BaO9Si4 (P-6c2), Se_O (3-fold site), 1-in-18 replacement by BLYP => calculated widest gap near the Fermi level 3.586 eV, calculated gap between filled and empty levels 3.586 eV
Mn3O4 (trimanganese tetroxide) (I41/a) by B3PW91 => calculated widest gap near the Fermi level 2.839 eV, calculated gap between filled and empty levels 2.839 eV, largest spin moment on one atom 4.457 μB [lab value: Mn3O4 (hausmannite, I41/amd): ordered moment 3.05 μB (for Mn, 29 K, octahedral B site)]
MoSbTi2 (P4/mmm), (110) slab, 12.0 Å thin film by HSE06 => density of states within about 0.2 eV of the Fermi level 0.498 states/eV per atom
Pd2SbY (P63/mmc) by optB88-vdW => density of states within about 0.2 eV of the Fermi level 0.599 states/eV per atom
AgZn2Zr (P4/mmm), Zr_Ag^×, cell size N_atoms = 32 by r²SCAN => density of states within about 0.4 eV of the Fermi level 0.545 states/eV per atom
CdPb2SnTe4 (P4mm), Cl_Te (next to 1 Cd, 1 Pb and 4 Sn), 1-in-16 replacement by LDA => substitution energy -0.74 eV
Cs2KI3 (P-3m1), (11-20) surface, 5.2 Å film by HSE12s => calculated band gap 4.65 eV
FePt6 (Immm) by PBEsol => formation energy -0.09 eV per atom
In3La3Zn8 (C2/m), Pb_In (8-fold site), 1-in-6 replacement by r²SCAN => density of states within about 0.4 eV of the Fermi level 0.470 states/eV per atom
AsSc4Te3 (I4/mmm), (100) slab, 14.2 Å thin film by r²SCAN => mean distance to the nearest neighbour 2.764 Å, distance between the film's outermost nuclei 12.18 Å, shortest distance between two atoms 2.608 Å
Al3Co2Si (Fd-3m), Pd_Co, 1-in-8 replacement by HISS => density of states within about 0.4 eV of the Fermi level 0.281 states/eV per atom
AlLaO6Pt (P312), Pt_i^×, pure-element reservoirs, 27-atom supercell by r²SCAN => formation energy -2.50 eV
AgTiZr, (101) thin film, about 10 Å thick, with gold in place of the outermost silver by HSE06 => calculated band gap 0.00 eV
AlY, (001) thin film, about 11 Å thick, with indium in place of the outermost aluminum by HISS => density of states within about 0.2 eV of the Fermi level 0.590 states/eV per atom
AgCNO (P21/m), As_N, 1-in-8 replacement by LDA => calculated widest gap near the Fermi level 2.528 eV, calculated gap between filled and empty levels 2.528 eV
ScNi2B2C (I4/mmm), (100) surface, 5.0 Å film by PBEsol+DMFT => largest lasting moment of a d shell in the paramagnet 0.077 μB, largest instantaneous moment of a d shell 1.047 μB, mass enhancement of the quasiparticles 1.191
CN4Ti8 (R-3m) by PBEsol => lattice constant a 5.946 Å, lattice constant c 14.55 Å
MoN6Ta2W3 (Cm), W_Ta^× (site 2 of 2), cell size N_atoms = 36 by PBEsol => density of states within about 0.4 eV of the Fermi level 0.465 states/eV per atom
Lu2SnTe (I-42d) by PBEsol (remark: doubtful: the gap is so narrow that the bands may be inverted) => hole mass (harmonic mean over directions) 0.373 m_e
Ir2Co2PtAl5 (C2/m) by PBEsol (remark: doubtful: it relaxed to a cell whose proportions differ from the given one's by over 8%) => density of states within about 0.4 eV of the Fermi level 0.364 states/eV per atom
Ba3CaS4 (Cmmm) by PBEsol => volume 29.6 Å³ per atom
Ag2GeMgS4 (Pmn21), Sn_Ge, 1-in-4 replacement by r²SCAN => substitution energy -0.07 eV
Au4Ga2Mg2Sr3 (P-3m1), Ga_Mg^×, pure-element reservoirs, 33-atom supercell by HSE06 (remark: doubtful: it includes the strain energy of another functional's geometry) => formation energy 0.21 eV
BaGeSn2 (I-42m) by r²SCAN => formation energy -0.40 eV per atom
Co4Sb2Sc (P42/mnm) by PBEsol (remark: without LO-TO splitting) => highest zone-center phonon frequency 299 cm⁻¹
Ta9Nb2 (C2/m), (110) surface, 8.9 Å film by PBEsol => surface energy 2.79 J/m²
Ag6Nb2Ta (R-3m) by HSE06 => calculated band gap 0.00 eV
AlGaMgO4 (C2/m), Cd_Ga, 1-in-6 replacement by EV93 => net spin moment of the cell 0.997 μB, largest spin moment on one atom 0.214 μB
Sc2TiMnSi2 (P-4m2), (001) surface, 21.1 Å film by r²SCAN (remark: doubtful) => surface energy 1.11 J/m²
AlGeTe3, Bi substituting for Ge in a sheet, 1 in 4 by HSE06 => work function 5.47 eV
Ti2Sn3S10 (P-3m1), neutral S-on-Sn antisite (site 2 of 2), 45-atom cell by DD-RSH-CAM+SOC => calculated widest gap near the Fermi level 1.344 eV, calculated gap between filled and empty levels 1.344 eV
GaTe5Y6 (C2/m) by r²SCAN => formation energy -1.50 eV per atom